First-principles data

According to PBEsol, Ge5Si9 (R3m) (+1% biaxial strain in the (10-10) plane) (remark: doubtful: the gap is so narrow that the bands may be crossed or inverted) has a calculated minimum direct band gap of 0.775 eV. According to PBEsol, alpha-F2HK (I4/mcm, #140) has a calculated minimum direct band gap of 6.852 eV. According to HSE06@PBE, BaAl2ZrO6 (barium aluminum zirconium oxide) (P4/mmm, #123) has a calculated minimum direct band gap of 4.084 eV. At the PBE level, cubic AlCs3F6 (+1% strain applied along the [110] axis) shows a calculated minimum direct band gap of 6.658 eV.